Simulation summary

Calculations on MoPt (space group Pmma, No. 51) (+3.6% [010]/[001] shear strain) with HSE06 hybrid DFT yield a lowest optical phonon at the zone centre (negative if imaginary) of 95.99 cm⁻¹. With BLYP, we obtain for LaGa6 (space group P4/mmm, No. 123) (remark: doubtful: it includes the strain energy of another functional's geometry) an energy of formation of -0.25 eV/atom. With r2SCAN meta-GGA, we obtain for InAlPAs (space group P222_1, No. 17) a density of 4.257 g/cm³, a mean distance to the nearest neighbour of 2.455 Å, a lattice constant a of 5.778 Å, a lattice constant b of 5.790 Å, a lattice constant c of 5.775 Å and a mean distance from the As site to its 4 nearest neighbours of 2.533 Å. With rVV10, we obtain for Tl3SeCl (space group C2/m, No. 12) (at the lattice parameters of Tl3SCl) (remark: without LO-TO splitting) a top optical phonon of 156 cm-1. Calculations on Cd2ZnO3 (space group Cc, No. 9) with evGW0@r2SCAN yield a theoretical smallest direct gap of 0.624 eV. Calculations on SnZn3TeSe3 (space group Pm, No. 6) with PET-MAD-S 1.6 (machine-learned potential) yield an energy of formation of -0.59 eV/atom. With DFT (PBEsol), we obtain for CdHgC4N4Se3S (space group P1) a volume of 23.0 Å³/atom. With MACE-MPA-0 (machine-learned potential), we obtain for SnPbSi (space group P-3m1, No. 164) an energy of formation of 0.32 eV/atom.